Calculated properties

[MACE-MPA-0 (machine-learned potential)] VHfO₄(100) slab (P-42₁m), 4.7 Å film: surface energy = 0.8 J/m²
[PBE+D3(BJ)] WSeTe (P3m1): theoretical widest gap near the Fermi level = 0.574 eV, theoretical gap between filled and empty levels = 0.574 eV
[PET-OMat-S (machine-learned potential)] BeCd2SSe2 (Imm2) (remark: without LO-TO splitting): highest zone-center phonon = 464 cm⁻¹
[GGA-PBEsol] SnHf₃Se₈ (P-3m1), atomically thin sheet, 1 layer: density of states within about 0.2 eV of the Fermi level = 0.138 states/eV per atom
[BLYP] ordered W₀.₅Mo₀.₅Te₂ (Cm), atomically thin sheet, 2 layers: theoretical smallest direct gap = 1.020 eV
[PBE+D3(BJ)] MnCl₂ (manganous chloride) (Ccce): lattice constant a = 5.329 Å, lattice constant b = 5.338 Å, lattice constant c = 10.52 Å
[GGA-PBE] MnNa₂Cl₄ (Pbam): largest spin moment on one atom = 4.367 μB
[GGA-PBE] Al₂InAsSb₂ (P3m1): volume = 30 Å³ per atom
[PET-MAD-S 1.6 (machine-learned potential)] B2 TiZn (Pm-3m): volume = 15 Å³ per atom
[r²SCAN] NbTaN (P31m), carbon at the nitrogen position (site 1 of 2), 1 in 9: substitution energy = 1.0 eV
[r²SCAN] Si3C2Ge (Imm2), (100) surface, 4.9 Å film: density of states within about 0.2 eV of the Fermi level = 0.482 states/eV per atom
[GGA-PBE] ordered Hf₀.₅Zr₀.₅O₂(010) slab (Cmmm), 3.5 Å film: surface energy = 1.8 J/m²